Simulation summary

compound & method & specific interface energy γ_i [J m⁻²] \\
\hline
C49-TiSi2/InGaAs2(110) stack & DFT-r2SCAN & 0.505 \\
SrGe/Si(110) stack & DFT-r2SCAN & 0.636 \\